Calculated properties

When a surface Ga atom (bonded to 3 O, and to N of the adsorbate; level with the adsorbate-free surface's top heavy atom) beside the adsorbed product of the step NH3 → NH2* + H* (NH3 dissociates at a bond to H) on clean β-Ga₂O₃(010) surface (surface coverage 0.73 nm⁻²) is calculated with HSE06 ΔSCF on r²SCAN+rVV10 geometries (remark: its lab check passed, but had no case like this; the surface is metastable, as it has a lower form; the product may have lower forms), the Ga 2p3/2 binding energy shift relative to the substrate peak is -0.11 eV.
When the reaction As (adatom) + P (top layer) → As (top layer) + P (adatom) (an adatom's exchange into the top layer) on clean GaP (110) (surface supercell of 1.25 nm²) is calculated with transition-state theory on RPBE//r²SCAN+rVV10 (remark: not checked against measurements), the log10 of the rate coefficient for crossing the barrier, in s⁻¹, at 400 °C is 5.9, the log10 of the rate coefficient for crossing the barrier, in s⁻¹, at 550 °C is 7.1 and the log10 of the rate coefficient for crossing the barrier, in s⁻¹, at 700 °C is 8.0.